monoclinic Ba2C2Br (C2/c, No. 15)
functional: hybrid DFT (HSE06)
remark: doubtful: it includes the strain energy of another functional's geometry
formation energy: -0.80 eV per atom

Cd2TiO4 (P4322)
functional: vdW-DF-cx
remark: doubtful: it includes the strain energy of another functional's geometry
formation energy: -2.22 eV per atom